DFT results

When monoclinic In6GaAlN8 (space group Pm) (external pressure of 12 GPa) is calculated with GLLB-SC, the calculated minimum direct band gap is 0.934 eV.
We ran r²SCAN+SOC on Ta2GeC (space group P3m1) and found that its DOS at the Fermi level is 0.412 states/eV per atom and its average v_F is 4.142 10⁵ m/s.